| compound | space group | case | functional | remark | result |
|---|---|---|---|---|---|
| amorphous Ga-Zn oxide (Ga:Zn = 1:2) | - | Zn atom (bonded to 4 O; 2.69 Å from the defect) at interstitial H (charge +1; as a hydroxyl; nearest metals Ga at 2.5 Å, Zn at 2.6 Å, Zn at 2.7 Å, Ga at 2.8 Å and Zn at 3.0 Å) | LAK on r2SCAN geometries | such values missed their lab check; a learned potential made the glass; includes a lasting rearrangement of the glass | quadrupole coupling C_Q of ⁶⁷Zn 19.1 MHz |
| first transition state in the aqueous oxidation of the Ge-Si bond of Ge(SiH3)2(OH)-SiH3 (a cluster model of SiGe) by H2O2 with F⁻ | - | 3 further explicit waters, etchant at 1 mol/L, its parts already together, multistep oxidation; at this point: Si-F forms | ωB97M-V/SMD//B3LYP-D4 | - | Ge-Si Wiberg bond order (bond to the leaving group) 0.89; intrinsic atomic orbital charge on the central Ge 0.27 e; intrinsic atomic orbital charge on the leaving Si 0.53 e |
| elementary step Co(CH2CHCH2)(CO)3* → Co(CH2CHCH)(CO)3* + H* on CoSi(100) (Co/Si termination, Si precoverage 14.1 nm⁻²) | - | 1.56 nm² cell | harmonic transition-state theory on RPBE//rev-vdW-DF2 | the surface itself rearranges; the reactant is unbound in this method, so this means little | log10 of the forward rate constant in s⁻¹ (200 °C) 7.2; log10 of the forward rate constant in s⁻¹ (300 °C) 8.3; log10 of the forward rate constant in s⁻¹ (400 °C) 9.1 |
| amorphous SiO2 bearing 4.1 OH groups per square nanometer | - | C atom (in a molecule with no bond to the surface; bonded to 3 H and C; one of 3 alike) of intact adsorbed tBuNH2, coverage 0.69 per nm² | HSE06 ΔSCF on r2SCAN+rVV10 geometries | its lab check passed, but had no case like this; one small patch, and a learned potential made the glass; the surface is metastable, as it has a lower form; at best metastable, as a reacted form is lower | core-level C 1s binding energy (from the vacuum level of the adsorbate-free surface, calibrated to one measured line) 290.05 eV |
| amorphous Na2Si2O5 network | - | reaction Si-O + HF → Si-F + H-O of one molecule with one Si-O bond, at one 1.61 Å bond picked as typical, with the attacked Si bonded to 4 O, and the leaving O to 2 Si at an angle of 162° to the bond, in the product | r2SCAN+rVV10 | a learned potential made the glass; other bonds change too | distance from the attacked Si to the leaving O 3.72 Å; distance from the attacked Si to the molecule's F 1.62 Å; distance from the molecule's F to the transferred H 1.80 Å; distance from the leaving O to the transferred H 0.97 Å |
| 3C-silicon carbide | F-43m, no. 216 | carbon-site tin (Sn_{C}), charge +3, 3 unpaired electrons | PBEsol | its small supercell probably lowers the symmetry; from a small supercell, whose images affect the defect strongly | on-site force constant of Sn (softest direction) 16.6 eV/Å²; on-site force constant of Sn (intermediate direction) 16.6 eV/Å²; on-site force constant of Sn (stiffest direction) 16.8 eV/Å² |
| Ir(111) (clean) | - | band of the C-H stretch of CH bonded to two C and Ir (2 modes per cell) at the reacting site after the step Pt(MeCp)Me3 → Pt(MeCp)Me2* + Me*, 1.0 nm² cell | PBEsol | other bonds also changed, which the equation doesn't show; the product may have lower forms | mean length of the stretching bonds 1.107 Å |
| ferroelectric orthorhombic hafnium oxide | - | oxygen-site nitrogen complexed with oxygen-site nitrogen (N_{O}–N_{O}), charge -1, spin 1/2, on the O site with 3 Hf at a mean 2.10 Å and the O site with 4 Hf at a mean 2.18 Å, about C1 symmetry, nucleus: O with 4 Hf at 2.12 to 2.26 Å, 2.8 Å from the atom with the most spin | HSE06 | this charge is never the stable one; the electron may be partly the host's own | net p spin on the atom (in its PAW sphere) 0.019 electrons |
| CH4 on clean amorphous Al2O3 | - | coverage 0.90 per nm², intact | ωB97M-V//r2SCAN+rVV10 | not checked against measurements; one small patch, and a learned potential made the glass | adsorption energy (negative if bound) -0.27 eV |
| NbC (niobium carbide) | Fm-3m, no. 225 | manganese interstitial migration | optB86b-vdW on r2SCAN geometries | not checked against measurements | migration barrier (in all three dimensions) 1.59 eV; solution energy at the highest saddle (against bulk Mn) 6.39 eV |
| amorphous In-Ga-Zn-O (In:Ga:Zn = 3:2:1) | - | Zn atom (bonded to 4 O; 3.28 Å from the defect) at interstitial H (charge -1; as H on metal; nearest metals Zn at 1.8 Å, In at 1.8 Å, In at 2.7 Å, Zn at 3.3 Å and Zn at 3.3 Å) | HSE06 on r2SCAN geometries | such values missed their lab check; a learned potential made the glass; usually not the lowest form at this charge | quadrupole coupling C_Q of ⁶⁷Zn -9.6 MHz |
| bare, unpassivated (-111) surface of the monoclinic polymorph of ZrO2 | - | F atom (bonded to N; one of 3 alike) of intact adsorbed NF3, coverage 0.75 per nm² | r2SCAN on r2SCAN+rVV10 geometries | at best metastable, as a reacted form is lower | Bader charge of F (ground state) -0.29 e |
| Si(100)-(2×1) with every dimer capped by one OH and one H, the OH groups aligned on one side of the row | - | surface O atom (bonded to H and Si, and to Nb of the adsorbate; donating an H bond to O; 0.1 Å below the adsorbate-free surface's top heavy atom) beside intact adsorbed NbCl5, coverage 0.85 per nm² | PBEsol ΔSCF on r2SCAN+rVV10 geometries | its lab check passed, but had no case like this; the surface is metastable, as it has a lower form | core-level O 1s binding energy (from the vacuum level of the adsorbate-free surface, calibrated to one measured line) 537.02 eV |
| Ar solute at the Σ7(21-30)[0001] STGB in hcp Ru | - | one solute atom per 0.61 nm² | r2SCAN | only its sign was checked against measurements; the host has moments that may be an artifact | Rice-Wang change in the work of separation per solute atom (negative if embrittling) (solute at its most stable site on either fracture surface) -6.07 eV; change in the work of separation per area (solute at its most stable site on either fracture surface) -1.59 J/m² |
| melt-quenched amorphous InGaZnO4 (quench rate 3 K/ps) | - | In atom (with a share of the trapped electrons; neighbours O at 2.26, 2.32, 2.33 and 2.51 Å; nearest metal Zn at 2.93 Å; 1.63 Å from the defect) at an O vacancy (charge 0; the missing O was bonded to 1 In, 1 Ga and 1 Zn; nearest metals Zn at 1.5 Å, In at 1.6 Å, Ga at 2.6 Å, Ga at 3.3 Å and In at 3.7 Å) | r2SCAN | a learned potential made the glass | gain of s electrons in the atom's sphere (relative to the same atom without the defect) 0.18 |
| wet-etch step in which HF in water breaks the Ga-N bond of the GaN cluster model Ga(OH)2(H2O)-NH2 | - | 3 further explicit waters, etchant at 1 mol/L, a path on which the metal first binds the new group | ωB97M-V/SMD//B3LYP-D4 | this method missed its lab check; includes the metal's uptake of water; the metal may hold too few waters | Gibbs energy of the reactant complex relative to the separated reactants (25 °C) 8.4 kJ/mol |
| reaction Co(tmeda)Cl2* → Co(CH3N(CH3)CH2CHN(CH3)CH3)Cl2* + H* on Si-terminated CoSi2(111) | - | tmeda: tetramethylethylenediamine | optB88-vdW//rev-vdW-DF2 | the same calculation in rev-vdW-DF2 missed its lab check; the barrier may be far too high, as the path may not begin at the reactant's lowest pose; only an estimate, as no saddle converged | activation barrier from the adsorbed reactant 0.93 eV; energy of the transition state relative to the gas-phase reactant -1.43 eV |
| single interstitial Nb atom in a-Si3N4 | - | charge +1, Fermi level at mid-gap, mean over cells' lowest sites | HSE06 on r2SCAN geometries | not checked against measurements; a learned potential made the glass; the guest binds to a flaw of the glass in some cells | solution energy (against a free Nb atom) -5.20 eV |
| amorphous form of Ga2O3 | - | O atom (bonded to 3 Ga at 1.85 to 1.89 Å) (the lower in coupling of 2 such), defect-free, quenched sample 7 | r2SCAN with semicore states | such values missed their lab check; a learned potential made the glass | quadrupole coupling C_Q of ¹⁷O 5.55 MHz |
| regular Si atom (as a self-trapping site) near the interface of SiO2 on the polar faces of 4H-SiC (model 3) | - | 2.6 Å into the amorphous SiO2 from interface 1, the Si face, (0001), of 4H-SiC against SiO2, at a site bonded to 4 O, Fermi level at the VBM of 4H-SiC | r2SCAN | one site in one model; not checked against measurements | formation energy from the neutral site as built (charge 0) 0.00 eV |
| amorphous In-Ga-Zn-O (In:Ga:Zn = 1:1:2) | - | Ga atom (bonded to 4 O at 1.82 to 1.90 Å), defect-free, quenched sample 7 | r2SCAN with semicore states | such values missed their lab check; a learned potential made the glass; the sign means little, as η is near 1 | quadrupole coupling C_Q of ⁷¹Ga -11.6 MHz |
| Rh(111) (clean) | - | band of the skeletal bend at CH bonded to two C and Rh (mixed with the skeletal bend at Rh bonded to two C and 9 Rh; the highest in wavenumber of 3 such; one mode per cell) at the reacting site before the step C5H5* + H* → CpH (earlier: CpH dissociates at a bond to H), 1.0 nm² cell | PBEsol | not checked against measurements | infrared intensity (per cell, field normal to the surface) 0.2 km/mol |
| MgO (magnesium oxide) | - | oxygen-site fluorine complexed with a vacant magnesium site (F_{O}–Va_{Mg}), charge +2, spin 3/2, about C2v symmetry, nucleus: F with 5 Mg at 2.09 to 2.18 Å, part of the defect, 3.05 Å from the atom with the most spin | HSE06 | HSE06, which gave the structure, may spread the hole too far; in a test radical the isotropic part was over 25% off the all-electron value | principal ¹⁹F hyperfine value (smallest in size) -3.24 MHz; principal ¹⁹F hyperfine value (middle in size) -4.31 MHz; principal ¹⁹F hyperfine value (largest in size) -7.67 MHz; core-polarization part of the isotropic ¹⁹F hyperfine coupling -0.69 MHz |
| reactant complex of the gas-phase abstraction Cu(hfac)(vtms) + OH → Cu(Si(CH2)(CH3)2(CHCH2))(hfac) + H2O | - | doublet; hfac: hexafluoroacetylacetonate, vtms: vinyltrimethylsilane, SiC5H12 | ωB97M-V//ωB97X-D3(BJ) | not checked against measurements | enthalpy at 298 K relative to the separated reactants -141.2 kJ/mol |
| hexagonal La2O3(0001) hydroxylated to 10.0 OH groups/nm² | - | O atom (in HO2; bonded to H and O, and to La of the surface; donating an H bond to O) of the adsorbed product of the step OH* + H2O2 → OOH* + H2O, coverage 0.83 per nm² | r2SCAN+rVV10 | one of several forms of this termination; the surface is metastable, as it has a lower form; the product may have lower forms | bond length O-H 1.02 Å; bond length O-O 1.47 Å; bond length O-La (to the surface) 2.56 Å; hydrogen-bond length from H to its acceptor (donated to O) 1.60 Å; height above the adsorbate-free surface's top heavy atom 0.6 Å |
| Ti(cyclo[CCHCHCHCHCH]) adsorbed on Si/Ti-terminated C54-TiSi2(131) (axes a < b < c) | - | - | r2SCAN+rVV10//rev-vdW-DF2 | the same calculation in rev-vdW-DF2 missed its lab check | formation energy (against Ti(s), CH4(g) and H2(g)) 5.54 eV |
| C | Fd-3m | Ir on C's site, charge 0, spin 1/2, about C3v symmetry | r2SCAN on HSE06 geometries | - | net spin on all the C atoms 0.72 electrons; net spin on all the Ir atoms 0.28 electrons |
| ZrSi2 | Cmcm | C49 structure, axes c < a < b, in tension along [001], other stresses relaxed | r2SCAN | past the first instability in r2SCAN | strain energy (at 10% tensile strain) 108.2 meV/atom; strain energy (at 12.5% tensile strain) 156.3 meV/atom; strain energy (at 15% tensile strain) 209.7 meV/atom; strain energy (at 17.5% tensile strain) 268.2 meV/atom; strain energy (at 20% tensile strain) 331.0 meV/atom; strain energy (at 22.5% tensile strain) 396.5 meV/atom |
| tantalum in place of an niobium atom in amorphous Ni60Nb40 | - | mean over sites | RPBE on r2SCAN geometries | not checked against measurements; a learned potential made the glass; only 2 sites gave a value; sites were chosen for an easy hop of the host's atom | binding energy to a neighbouring Nb vacancy (positive if they attract) 0.00 eV; barrier to hop into a neighbouring Nb vacancy 0.95 eV |
| amorphous In-Ga-Zn-O (In:Ga:Zn = 1:3:6) | - | O atom (neighbours Ga at 1.82 Å (which has 4 O), Zn at 1.98 Å (4 O), In at 2.06 Å (4 O)), defect-free, quenched sample 7 | r2SCAN | not checked against measurements; a learned potential made the glass | initial-state O 1s binding-energy shift (relative to its element's mean in the defect-free film) 0.15 eV |
| gas-phase conversion of W(OH)3F3 to W(OH)4F2 via protonolysis by H2O with release of HF | - | - | PW6B95-D3(BJ)//ωB97X-D3(BJ) | the same calculation in ωB97M-V missed its lab check on transition metals' reaction enthalpies | reaction enthalpy at 298 K 31.3 kJ/mol |
| the reaction CH3CH2I* → C2H5* + I* on Mo(110) precovered with 2.3 acac per nm² | - | 1.75 nm² cell, acac: acetylacetonate | rev-vdW-DF2 | this method missed its lab check on clean surfaces' barriers; the layer rearranges into a higher form than its reference, and a lower one may exist; the layer has a lower arrangement that the search missed | reverse activation barrier from the separately adsorbed products 2.74 eV |